According to PBE, Sc$_5$N$_4$P [C2/m] (-1% uniaxial deformation along [010]) has a longest distance from P to its first shell of neighbours of 2.571 Å and a mean transverse strain of 0.304 %.
According to PBEsol, ordered In$_{0.75}$Ga$_{0.25}$P [Pmmm] (under 1.5 GPa) has a longest distance from P to its first shell of neighbours of 2.670 Å and a change in volume of -2.575 %.
According to PBE, GaCuPCl [I2$_1$2$_1$2$_1$] ((001) biaxial strain, ε = -1%) has a longest distance from P to its first shell of neighbours of 2.298 Å and a strain normal to the (001) plane of 0.555 %.
At the PBE level, ordered GaP$_{0.875}$Sb$_{0.125}$ [Cm] (+1.5% uniaxial deformation along [010]) shows a longest distance from P to its first shell of neighbours of 2.447 Å and a mean transverse strain of -0.302 %.
According to PBEsol, KH$_2$PO$_3$S [Cm] ((010) biaxial strain, ε = +0.5%) has a longest distance from P to its first shell of neighbours of 1.582 Å and a strain normal to the (010) plane of -0.281 %.
According to r2SCAN, ordered Ta$_{0.5}$Nb$_{0.5}$As$_{0.5}$P$_{0.5}$ [Cm] (+1.2% uniaxial deformation along [010]) has a longest distance from P to its first shell of neighbours of 2.568 Å and a mean transverse strain of -0.447 %.
According to PBE, Ga$_6$NP$_5$ [C222] ((001) biaxial strain, ε = -1.2%) has a longest distance from P to its first shell of neighbours of 2.395 Å and a strain normal to the (001) plane of 1.016 %.
According to PBE, ordered AlP$_{0.75}$As$_{0.25}$ [Cm] ((001) biaxial strain, ε = +3.6%) has a longest distance from P to its first shell of neighbours of 2.449 Å and a strain normal to the (001) plane of -2.773 %.
According to PBEsol, In$_6$P$_5$Sb [Cm] (-1% uniaxial deformation along [100]) has a longest distance from P to its first shell of neighbours of 2.594 Å and a mean transverse strain of 0.350 %.
At the PBE level, ordered Ga$_{0.4}$Al$_{0.6}$P$_{0.4}$As$_{0.6}$ [Cm] ((001) biaxial strain, ε = +2.4%) shows a longest distance from P to its first shell of neighbours of 2.434 Å and a strain normal to the (001) plane of -2.036 %.
According to PBE, Ta2N2PCl [Pc] (-1% biaxial strain in the (010) plane) has a longest distance from P to its first shell of neighbours of 2.525 Å and a strain normal to the (010) plane of 0.600 %.
At the r2SCAN level, Ag3PS4 [Pmn21] (+3.6% biaxial strain in the (001) plane) shows a longest distance from P to its first shell of neighbours of 2.079 Å and a strain normal to the (001) plane of -3.628 %.